Calculated properties

With RPBE//rev-vdW-DF2, we obtain for the surface reaction CH3C(O)NCH2(ads) + O(ads) → CH3C(O)NCH(ads) + OH(ads) on Rh(111) an activation energy relative to the separately adsorbed reactants of 1.49 eV.
Calculations on cyclo[CH(O)CHCHCHCH]* + O* → cyclo[CCHCH(O)CHCH]* + OH* on Ru(10-11) with rev-vdW-DF2 (remark: this method missed its lab check) yield an activation energy relative to the separately adsorbed reactants of 1.58 eV.